{"formula": "amorphous InGaZnO4 (cooled at 3 K/ps)", "case": "O atom (of a hydroxyl; neighbours In at 2.19 Å (which has 6 O), In at 2.20 Å (5 O), In at 2.29 Å (5 O); H at 0.997 Å; 1.0 Å from the defect) at interstitial H (charge +1; as a hydroxyl; nearest metals In at 2.5 Å, In at 2.7 Å, In at 2.7 Å, Zn at 2.7 Å and Ga at 2.7 Å)", "xc": "LAK with a full core hole on r2SCAN geometries", "remark": "such values missed their lab check; a learned potential made the glass", "shift of the onset of the O K-edge absorption (relative to the same atom without the defect) [eV]": 2.26, "shift of the centroid of the O K-edge absorption (relative to the same atom without the defect) [eV]": 0.93}